{"compound": "Si(100)-(2×1) surface made up of H–Si–Si–OH dimers with all OH groups on one side of the row", "system": "band of the symmetric C-H stretch of CH3 bonded to Si (3 modes per cell) at the reacting site after the step O-H* + SiMe3(NMe2) → O-SiMe3* + HNMe2, supercell cross-section 1.2 nm²", "method": "r²SCAN+rVV10", "remark": "the product may have lower forms", "lowest harmonic frequency in the band [cm⁻¹]": 3008, "highest harmonic frequency in the band [cm⁻¹]": 3015}
{"compound": "α-cristobalite SiO2(101) with 4.9 single silanols per nm²", "system": "band of the rock of CH3 bonded to Ga (3 modes per cell) at the reacting site after the step O-H* + GaMe3 → O-GaMe2* + CH4, 1.6 nm² cell", "method": "r²SCAN+rVV10", "remark": "such values missed their lab check in r2SCAN+rVV10; the product may have lower forms", "lowest harmonic frequency in the band [cm⁻¹]": 712, "highest harmonic frequency in the band [cm⁻¹]": 772, "harmonic vibrational wavenumber for light polarised along the surface normal [cm⁻¹]": 767, "harmonic IR band position for light polarized parallel to the surface [cm⁻¹]": 740}